First-principles data

Q: What does r²SCAN+SOC give for VPt3 in Pm-3m?
A: The average DOS within approximately ±0.2 eV of the Fermi level is 0.934 states/eV per atom, the largest local spin magnetic moment μ_spin is 1.679 Bohr magnetons and the largest orbital moment magnitude on any atom is 0.051 Bohr magnetons.
When VPt3 (phase not stated) is measured, the ordered moment is 1 μB (for V, 1.7 K, atomically ordered).

Q: What does PBEsol give for ScFeMo4 in C2/m?
A: The volume per atom is 15.2 Å³/atom.

Q: What does r²SCAN+D3(BJ) give for Ti4SeS3Te4 in Cm?
A: The average distance from the Ti site to its 6 nearest neighbors is 2.609 Å.

Task: estimate the MACE-MPA-0 (machine-learned potential) result for monoclinic BaTiS4 in No. 15.
Answer: isotropic shear modulus μ (Hill approximation) 10.04 GPa, E_Hill 27.60 GPa, ν_VRH 0.374, longitudinal sound speed in the polycrystalline material 3.998 km/s, aggregate shear-wave velocity VS 1.794 km/s and θD from elastic constants 198.9 K

Q: What does DD-r²SCANH give for trigonal ZnPtF6 in No. 163?
A: The calculated energy band gap is 6.44 eV.

Task: estimate the CAM-B3LYP result for rhombohedral calcium indium sulfide in No. 160.
Answer: calculated minimum direct band gap 4.465 eV
Experimentally, CaIn2S4 (Fd-3m) has an optical gap of 2.03 eV (powder, direct, hydrothermal microspheres, UV-Vis DRS Tauc plot).

Q: What does r²SCAN give for hexagonal manganese diboride in No. 191 (remark: not the ground state; doubtful)?
A: The lowest zone-centre optic mode frequency (negative when imaginary) is 338.2 1/cm.

Task: estimate the r²SCAN result for orthorhombic Ba4Zr4O11 in No. 38.
Answer: crystal density 6.082 g/cm³, average nearest-neighbor distance ⟨dNN⟩ 2.269 Å, cell length a 8.410 Å, cell length b 8.410 Å, lattice parameter c 8.416 Å and Ba-site bond distance averaged over the first neighbor shell 2.954 Å